Formula & Case & Functional & Remark & Dissociation energy at 0 K [eV] \\
\hline
the gas-phase dissociation SiOClBr⁻ → SiOBr⁻ + Cl & - & ωB97M-V//ωB97X-D3(BJ) & not checked against measurements & 2.80 \\
gas-phase dissociation InMe2(NEt2)⁻ → InMe(NEt2) + CH3⁻ & - & ωB97M-V//ωB97X-D3(BJ) & not checked against measurements & 3.02 \\
the gas-phase dissociation (CF3)2C=CH2⁻ → CF3C(CF2)CH2⁻ + F & parent molecule: hexafluoroisobutene & ωB97M-V//ωB97X-D3(BJ) & not checked against measurements & 4.08 \\
gas-phase dissociation HfBr(NMe2)⁺ → Hf(NMe2) + Br⁺ & - & ωB97M-V//ωB97X-D3(BJ) & not checked against measurements; includes a large, rough spin-orbit shift & 9.55 \\
cleavage of free C$_{2}$H$_{4}$⁺ into C$_{2}$H$_{3}$ and H with the charge retained on the H fragment & parent molecule: ethylene & ωB97M-V//ωB97X-D3(BJ) & not checked against measurements & 7.92 \\
the gas-phase dissociation MoO2H2⁺ (rearranged) → MoO2H⁺ (rearranged) + H & - & ωB97M-V//ωB97X-D3(BJ) & not checked against measurements; unsure, as CCSD(T) disagrees & 2.32 \\
gas-phase dissociation FeCpH⁻ → FeH + Cp⁻ & - & ωB97M-V//ωB97X-D3(BJ) & not checked against measurements; unsure, as CCSD(T) disagrees & 2.60 \\
the gas-phase dissociation Ru(EtCp)(CO)2⁻ → Ru(CO)2⁻ + EtCp & - & ωB97M-V//ωB97X-D3(BJ) & not checked against measurements & 4.69 \\
gas-phase F-loss channel [PFCl$_{2}$]⁺ → [PCl$_{2}$]⁺ + F & - & ωB97M-V//ωB97X-D3(BJ) & not checked against measurements & 3.38 \\
gas-phase dissociation WO2(OiPr)2⁻ → WO2(OiPr) + OiPr⁻ & - & ωB97M-V//ωB97X-D3(BJ) & not checked against measurements & 3.94 \\
anion dissociation (CH$_{2}$NH$_{2}$⁻ → NH$_{2}$CH + H⁻, gas phase) & parent molecule: aminomethyl radical & ωB97M-V//ωB97X-D3(BJ) & not checked against measurements; the ion is at best metastable & 1.76 \\
gas-phase dissociation InBr3(NHMe2)⁺ (in loosely held pieces) → InBr3 + HNMe2⁺ & - & ωB97M-V//ωB97X-D3(BJ) & not checked against measurements & 0.53 \\